Computed values

thermal atomic layer deposition of iridium from [Ir(C₂H₄)₂(acac)] and H₂O on the Ir(211) surface, doses: 10 Pa for 2 s then 100 Pa for 10 s, with 5 s purges, acac: acetylacetonate | a mean-field microkinetic model on RPBE//rev-vdW-DF2 (worse than guessing on published processes) (remark: this model missed its lab check; every site acts as a step edge in the model; the model has no sink for the precursor's carbon, so any that stays limits growth; no sign that the precursor is stable) | ALD window upper limit (scan range 50–400 °C): 400 °C
thermal ALD of Pt on Pt(111) from Pt(CH3)3Cp, then O3, then H2, doses: 10 Pa for 2 s then 100 Pa for 10 s then 100 Pa for 10 s, with 5 s purges | a mean-field microkinetic model on r2SCAN+rVV10//rev-vdW-DF2 (worse than guessing on published processes) (remark: this model missed its lab check; the precursor already loosens a ligand as it lands; the model has no sink for the precursor's carbon, so any that stays limits growth; no sign that the precursor is stable) | ALD window upper limit (scan range 50–400 °C): 400 °C